Calculated properties

C on O's site near the interface of amorphous HfO2 on amorphous InGaZn4O7, 3.7 Å into the amorphous InGaZn4O7 from interface 1 | HISS (remark: one site in one model; a metastable level in HSE06; the glass itself may hold the carrier; a nearby site is lower; a lower state of another sort isn't counted; includes a wider rearrangement of the stack; the same calculation in HSE06 missed its lab check) | +6/+5 CTL referenced to the VBM of amorphous InGaZn₄O₇ 2.58 eV